amorphous In-Zn oxide (In:Zn = 1:1), O atom (bonded to 2 In and 1 Zn; 3.37 Å from the defect) at an O vacancy with one H 3.6 Å away (charge -1; as H on metal; the missing O was bonded to 1 In and 3 Zn; the metals nearest to the vacant site are In at 2.0 Å, Zn at 2.1 Å, In at 2.4 Å, In at 2.6 Å and Zn at 3.1 Å) | r2SCAN (remark: such values missed their lab check; a learned potential made the glass; it may ionize in a larger cell; metals trap two of the electrons, and in HSE06 such forms are almost never as stable as charge +1) | ¹⁷O C_Q 4.98 MHz | asymmetry parameter of the nuclear quadrupole interaction 0.61
hydroxylated α-Al2O3(0001) surface (15.3 bridging OH nm⁻²), reaction O-H* + SiMe3(OEt) → O-SiMe3* + EtOH (first ligand exchange), 1.37 nm² surface cell | RPBE//r²SCAN+rVV10 (remark: r2SCAN+rVV10 missed its lab check on barriers; the path ends above the lowest product, and the step's own rise may be far lower) | overall barrier height, largest energy difference between any state and a later, higher one, counting desorption 2.33 eV
rutile GeO2, Mn interstitial, growth conditions chosen to minimise the dopant's formation energy, Mn chemical potential -1.44 eV referenced to the element | r²SCAN with HSE06 band edges (remark: a lower state may be missing; not checked against measurements) | defect formation energy of the +2 charge state for EF at the valence band edge -0.85 eV | defect formation energy of the +1 charge state for EF at the valence band edge 1.99 eV
bulk GaSb (F-43m) in which 3.12% of the gallium sites are occupied by beryllium (impurity density 5.5×10²⁰ cm⁻³), neutral dopants in a periodic supercell, undoped r2SCAN+rVV10 lattice parameters | r2SCAN (remark: the same calculation in HSE06 missed its lab check) | relative spin-orbit correction to the hole conductivity mass (host bands held rigid, equal hole density) 27 %
Al0.75Sc0.25N in the NaCl (B1) structure containing 8.33% zinc and 8.33% titanium on the metal sites, cell and ions relaxed to zero stress, single Al28Sc12Ti4Zn4N48 SQS cell | HSE06 on r²SCAN+rVV10 geometries (remark: this method missed its lab check) | theoretical E_gap (counting any defect levels) 1.26 eV
quartz (SiO2) [P3221], complex of a Ge-for-Si substitution and the Na interstitial, charge 0, spin 1/2, about C1 symmetry, nucleus: Na with 6 O at 2.19 to 2.41 Å, part of the defect, 2.76 Å from the atom with the most spin | r²SCAN on HSE06 geometries (remark: this charge is never the stable one; the isotropic part lacks core polarization) | isotropic ²³Na HFCC 2.38 MHz | anisotropic ²³Na hyperfine constant b (A∥ = a + 2b) 0.41 MHz
(2×2)-O/Ru(0001) (0.25 ML, hcp hollow), C atom (bonded to O and Cr; one of 3 alike) of intact adsorbed Cr(CO)6, 0.99 nm⁻² coverage | r²SCAN+rVV10 (remark: at best metastable, as a reacted form is lower) | bond distance R(C–O) 1.14 angstrom | bond distance R(C–Cr) 1.90 angstrom | vertical position with respect to the top non-H surface atom prior to adsorption 2.5 angstrom
P on the Si site at the Pnma NiSi(010)/Ta-terminated WC-type TaN(0001) coincidence interface, 1 solute per 1.42 nm², 5:19 surface unit cell match, twist angle 7.4°, TaN strain 3.5% and -3% | RPBE (remark: not checked against measurements; an idealized interface, with no sites tried inside the TaN) | segregation energy at the most stable site, relative to a substitutional site in bulk NiSi (negative = favorable segregation) -0.38 eV
wurtzite AlN [P63mc], complex of a Ca-for-Al substitution and a N vacancy, N↑ − N↓ equivalent to 1 μB at q = -1 and 0 μB at q = -2 | HISS (remark: this method missed its lab check) | (1−/2−) charge transition level above the VBM 5.84 eV | (1−/2−) charge transition level below the CBM 0.78 eV
•N≡Al3 dangling bond with an added F, near the interface of Al2O3 on Al0.25Ga0.75N(0001), at a depth of 1.3 Å in Al0.25Ga0.75N, measured from interface 2 between its N face (000-1) and Al2O3 | r2SCAN (remark: one site in one model; shallow levels aren't counted; a lower structure may be missing; the passivant doesn't stay bonded at the defect; the defect moves or rebonds away from this site) | stable charge state at the VBM of Al0.25Ga0.75N 0.00 e | most stable defect charge when the Fermi energy is at the bottom of the Al0.25Ga0.75N conduction band -2 e
reaction H2* → 2 H* on Al-terminated γ-TiAl(110) precovered with 4.4 N(CH3)2 per nm², surface cell area 1.37 nm² | optB88-vdW//rev-vdW-DF2 (remark: the same calculation in rev-vdW-DF2 missed its lab check on clean surfaces' barriers; the saddle is mainly another motion than the bond's breaking) | intrinsic activation energy of the surface step, from the adsorbed reactant 0.63 eV | Ea,rev (from separately adsorbed products) 2.12 eV | TS energy vs. gas-phase reactant 0.53 eV
h-BN, complex of a C-for-N substitution and an O-for-N substitution, at the measured lattice, charge 0, atom: O with 3 B at 1.45 to 1.54 Å, part of the defect | HSE06 ΔSCF on r²SCAN geometries (remark: such values missed their lab check) | O 1s binding energy minus that of oxygen substituting for nitrogen in charge state +1 -1.45 eV
amorphous HfO2 with a surface OH density of 6.7 nm⁻², N atom (bonded to 2 C and Al) of intact adsorbed Al(NMe2)3, 0.84 nm⁻² coverage | r²SCAN+rVV10 (remark: one small patch, and a learned potential made the glass; at best metastable, as a reacted form is lower) | bond distance R(N–C) 1.44 angstrom | bond distance R(N–Al) 1.81 angstrom | vertical position with respect to the top non-H surface atom prior to adsorption 2.2 angstrom
MgZnO2 (Pmc21) with 6.25% of the Zn sites occupied by Al (1.3×10²¹ cm⁻³), chemically ordered alloy, periodic neutral impurities, r2SCAN lattice of the undoped host, spin-orbit coupling neglected | r2SCAN (remark: the same calculation in HSE06 missed its lab check) | theoretical doped-minus-undoped band gap difference using the host-like band edges -0.020 eV
ZrSiO4 [I41/amd], B interstitial, chemical potentials referenced to the elemental phases | rev-vdW-DF2 with HSE06 band edges (remark: a lower state may be missing; an unsure finite-size correction; not checked against measurements) | midgap formation energy 1.56 eV | most stable charge state with the Fermi level at midgap 3 e
Al(CH3)2Cl(ads) → Al(CH3)2(ads) + Cl(ads) on Al3Ti(110) (Al termination, I precoverage 6.4 nm⁻²), surface cell area 1.4 nm² | optB88-vdW//rev-vdW-DF2 (remark: the same calculation in rev-vdW-DF2 missed its lab check on clean surfaces' barriers; the surface itself rearranges; the layer rearranges into a lower form than its reference; an adsorbed state may be short-lived; the layer has a lower arrangement that the search missed; the saddle has no imaginary mode on a rigid slab; counts from the reactant's rearranged layer; the top may be too high, as its layer is in a higher form than the reactant's) | intrinsic activation energy of the surface step, from the adsorbed reactant 0.73 eV
Al4Sb3As [P-43m], Y on Al's site, an ordered alloy, in the growth that favours it most, with chemical potentials relative to the elements of -2.46 eV for Y and 0 eV for Al | r²SCAN+rVV10 with HSE06 band edges (remark: not checked against measurements) | defect formation energy of the 0 charge state for EF at the valence band edge 2.08 eV | midgap formation energy 2.08 eV
V_O defect in the interface region of a-Y2O3 on a-SiO2, 2-coordinated site (all Si) in amorphous SiO2, 3.0 Å away from interface 1 | r2SCAN (remark: one site in one model; one charge is only metastable; the same calculation in HSE06 missed its lab check) | +1/0 trap level above the valence band edge of amorphous Y2O3 -0.04 eV
solution-phase oxidation of the Ge-Ge linkage of Ge(GeH3)2(OH)-GeH3 (a molecular cluster representing germanium) by H2O2 together with F⁻ in water, nonconcerted oxidation, 3 additional explicit H₂O, 1 M preformed etchant complex | ωB97M-V/SMD//B3LYP-D4 (remark: this method missed its lab check; ωB97M-V's barriers for Ge and SiGe are far above those from measured etch rates) | gas-phase electronic contribution to ΔG‡ at 25 °C 1.8 kJ/mol | continuum solvation contribution to ΔG‡ at 25 °C 83.8 kJ/mol | zero-point energy contribution to the Gibbs free energy of activation at 25 °C -7.5 kJ/mol | thermal enthalpy contribution to the Gibbs free energy of activation at 25 °C 2.8 kJ/mol | entropy term (-TΔS) of the free energy barrier at 25 °C 48.2 kJ/mol
SiO2 on GaN(1-100), O atom (bonded to 1 Si at 1.60 Å and 1 Ga at 1.84 Å with an angle of 124°; 3.5 Å from the defect's centre; 0.7 Å into the amorphous SiO2 from the interface) at an N vacancy with added 2 H (charge 0; spin moment 1 μB; 0.3 Å into the amorphous SiO2 from the interface) in a stack | PBEsol ΔSCF on HSE06 geometries (remark: atoms' shifts narrowly missed their lab check; one small model of the interface; the mean of any spin-split line; atoms move off their sites; a lower structure may be missing) | O 1s CLS vs. mean BE inside defect-free a-SiO2 -1.30 eV
Si(111), with one F on each top Si atom, etch step (*Si)SiF3 + Cl2(g) → *SiCl + SiClF3(g) (Cl2 breaking the last Si-Si back bond; once the site has reacted with 2 F2), 1.15 nm² cell | rev-vdW-DF2//r²SCAN+rVV10 (remark: not checked against measurements; an adsorbed atom starts beneath the surface; may include the relief of strain in an etched pit) | energy of the separated products relative to the separated reactants -3.22 eV
amorphous multicomponent oxide with In, Ga and Zn cations in a mole ratio of 2:1:3, O atom (bonded to 4 Zn; 2.93 Å from the defect) at interstitial H (charge -1; as H on metal; nearest metals Zn at 1.7 Å, Zn at 1.7 Å, Zn at 2.6 Å, Zn at 2.7 Å and Zn at 3.0 Å) | HSE06 on r²SCAN geometries (remark: such values missed their lab check; a learned potential made the glass; usually not the lowest form at this charge; includes a lasting rearrangement of the glass) | ¹⁷O C_Q 1.37 MHz
bixbyite In2O3 [Ia-3], N on O's site next to a vacancy of O, net spin 1 μB at charge +2 and 0 μB at charge +1, in a metastable form at charge +1 | HSE06 (remark: one charge is never the lowest (negative U); such energies were too low in their lab check) | vertical emission energy for radiative electron capture at charge state +2 0.36 eV | vertical photoionization energy for electron emission from charge state +1 2.35 eV
(CH3)2NNH2(ads) → CH3N(CH2)NH2(ads) + H(ads) on Me-amd-precovered (2.5 nm⁻²) Rh(111), 1.57 nm² cell, Me-amd: N,N'-dimethylacetamidinate | optB88-vdW//rev-vdW-DF2 (remark: the same calculation in rev-vdW-DF2 missed its lab check on clean surfaces' barriers; the clean surface's cell may differ in width) | change in transition-state energy from the clean surface, with both energies relative to the gas 0.53 eV
GaF3(01-12) surface at a six-coordinate site, reaction Ga* + 3 F* + 2 H(Me2amd)(g) → Ga vacancy + GaF(Me2amd)2(g) + 2 HF(g) (Me2amd = N,N'-dimethylacetamidinate) at a top Ga atom (originally bonded to 6 F), 2.01 nm² surface cell | HSE06-D3(BJ)//r²SCAN+rVV10 (remark: r2SCAN+rVV10 missed its lab check on which materials etch) | overall ΔE per removed atom 3.56 eV
gas-phase dissociative ionization e⁻ + ZrCp(OH)2 → ZrCp(OH)⁺ + OH + 2 e⁻ | CCSD(T)//ωB97X-D3(BJ) (remark: not checked against measurements) | 0 K thermochemical threshold energy 11.37 eV
P42/nmc tetragonal Hf0.75Zr0.25O2, La on 6.25% of cation sites, compensating O vacancies on 1.56% of O sites, cell and ions relaxed to zero stress, single Hf23Zr7La2O63 SQS cell | r2SCAN (remark: the same calculation in r2SCAN+rVV10 missed its lab check; the tetragonal cell is distorted, and is tetragonal only on average) | energy difference from the polar Pca2_1 phase, E − E(Pca2_1) 30.2 meV per formula unit
added Co atom in a-Na2Si2O5, q = 0, cell-to-cell mean | HSE06 on r²SCAN geometries (remark: not checked against measurements; a learned potential made the glass; an electronic state is unsure; a lower path may be missing) | barrier to diffuse 10 Å from its lowest-energy site 1.74 eV
gaseous AlCl2(iPr-amd)⁻, doublet, anion of: dichloro(N,N'-diisopropylacetamidinato)aluminium | ωB97X-D3(BJ) (remark: the ion is at best metastable) | N-Al-N bond angle 75 °
amorphous multicomponent oxide with In, Ga and Zn cations in a mole ratio of 2:1:1, O atom (bonded to 1 In and 3 Zn; 3.33 Å from the defect) at interstitial H (charge +1; as a hydroxyl; nearest metals Zn at 2.5 Å, In at 2.6 Å, Zn at 2.7 Å, Ga at 2.9 Å and Zn at 2.9 Å) | LAK on r²SCAN geometries (remark: such values missed their lab check; a learned potential made the glass; includes a lasting rearrangement of the glass) | ¹⁷O C_Q -1.22 MHz
homogeneous gas reaction in which CuI oxidatively adds CH4 to afford CuH(CH3)I | PW6B95-D3(BJ)//ωB97X-D3(BJ) (remark: the same calculation in ωB97M-V missed its lab check on transition metals' reaction enthalpies; a species has a lower, rearranged form; a species is a high-lying triplet, not what would really form) | H(products) − H(reactants) at 298 K 257.6 kJ/mol
amorphous gallium zinc oxide with an atomic Ga:Zn ratio of 2:1, Ga atom (neighbours O at 1.86, 1.86 and 1.92 Å; nearest metal Zn at 2.69 Å; 3.05 Å from the defect) with the most spin in its sphere at an O vacancy holding one H (charge 0; as H on metal; the missing O was bonded to 3 Ga; nearest metals Ga at 2.2 Å, Ga at 2.3 Å, Ga at 2.4 Å, Ga at 2.7 Å and Zn at 3.0 Å) | HSE06 on r²SCAN geometries (remark: not checked against measurements; a learned potential made the glass; this method's Ga and In couplings were 30 to 70% too small in two measured radicals; the isotropic part lacks core polarization; this form is never the stable one in HSE06) | isotropic ⁶⁹Ga hyperfine interaction A_iso 3059 MHz | ⁶⁹Ga hyperfine tensor eigenvalue closest to zero 2983 MHz | ⁶⁹Ga HFC tensor principal value of intermediate magnitude 2986 MHz | ⁶⁹Ga hyperfine principal value (largest in magnitude) 3209 MHz